First-principles data

ZrSiC$_{2}$ (space group P6$_{3}$mc, hexagonal) by GGA-PBE → theoretical band gap 0.7 eV
Ta$_{3}$Ge$_{4}$Si$_{2}$ (space group C2, monoclinic) by r²SCAN → theoretical band gap 0.0 eV